Simulation summary

gas-phase oxidative addition NbHCp2 + H2 → NbH3Cp2 by ωB97X-D3(BJ) → H-H distance (broken bond, in the product) 3.02 Å, H-H Mayer bond order (broken bond, in the product) 0.00, Nb-H distance (new bond in the product) 1.73 Å, Nb-H Mayer bond order (new bond in the product) 0.86, Hirshfeld charge on the Nb in the product 0.41 e
CH3O adsorbed on CO-precovered Ru(0001) with 5.9 CO per nm², supercell area of 1.02 nm² by r²SCAN+rVV10//rev-vdW-DF2 (remark: the same calculation in rev-vdW-DF2 missed its lab check on clean surfaces) → formation energy (against CH4(g), H2O(g) and H2(g)) 0.21 eV, change in adsorption energy from the clean surface (positive if weaker) -0.11 eV
wurtzite AlN [P63mc], Be on Al's site next to a vacancy of N, charge -1, spin 1/2, about Cs symmetry, nucleus: Al with 4 N at 1.86 to 1.91 Å, 5.86 Å from the atom with the most spin, mean of 2 alike by PBEsol on HSE06 geometries (remark: the isotropic part lacks core polarization) → isotropic ²⁷Al hyperfine coupling a 15.7 MHz, axial ²⁷Al hyperfine coupling b (A∥ = a + 2b) 1.43 MHz
tetragonal Ti2CN [I4_1/amd, #141], Sn diffusion by exchange with a vacancy, atomically ordered alloy, impurity substituting for titanium and paired with a vacant titanium site by optB86b-vdW on r²SCAN geometries (remark: not checked against measurements; activation energies built on it missed their lab check) → migration barrier (in all three dimensions) 4.34 eV, top of the highest hop in which the guest moves (above the lowest guest-vacancy pair) 2.27 eV